[PBEsol] IrRh2Pt (R-3m), (11-20) surface, 4.1 Å film: WF = 4.89 eV
[HSE06] RuCo₂Ag(112̄0) surface (P3m1), 3.9 Å slab (remark: doubtful): WF = 4.06 eV
[HISS+SOC] SrIn2Bi, (100) film, about 10 Å thick (on the ordered crystal's own axes), with Ga for the outermost In: WF = 3.47 eV
[PBEsol] RhNi₂Zn₃(101) surface (P4/mmm), 8.3 Å slab: WF = 4.48 eV
[HSE06] W₇Ni₆(101̄1) surface (R3̄m), 8.1 Å slab: WF = 4.64 eV
[r2SCAN] Ti₂Ni, (101) film, ~14 Å slab cut parallel to {310} of the cubic parent structure, with Zr occupying the outermost Ti sites: WF = 3.09 eV
[SG4] Ta₇Mo, (100) film, ~9 Å slab cut parallel to {110} of the cubic parent structure, with W occupying the outermost Mo sites: WF = 4.75 eV
[PBEsol] alpha-Po(110) surface, 11.7 Å slab: WF = 4.50 eV